DFT results

moganite (SiO2) by DFT (PBEsol) → shortest distance from Si to another atom 1.629 Å
SiGe (Cm) by DFT (PBEsol) → shortest distance from Si to another atom 2.354 Å